Compound	System	Theory	Remark	Passivation reaction energy (negative if exothermic) exchanging atoms with graphite and H2 molecules (Fermi level at mid-gap of Si) [eV]	Passivation reaction energy (negative if exothermic) from CH4, releasing 1/2 H2 (Fermi level at mid-gap of Si) [eV]
threefold-coordinated Si (three Si neighbours) with added CH3, close to the interface of HfO2 on Si(001)	0.6 Å beneath the top (001) surface of Si in contact with HfO2, interface 1	r2SCAN	one site in one model; the site was built around H, so may be tight; a lower structure may be missing; its depth differs with its charge; not checked against measurements	-0.94	0.30